{"formula": "trigonal VTi3C2P2", "sg": "P-3m1, no. 164", "case": "under uniaxial strain of +1.2% in the [0001] direction", "xc": "GGA-PBEsol", "mean atomic volume [Å3/atom]": 12}